Calculated properties

CsTl2CuF5 (P4/mbm, #127) | r²SCAN | volume: 19.2 Å³ per atom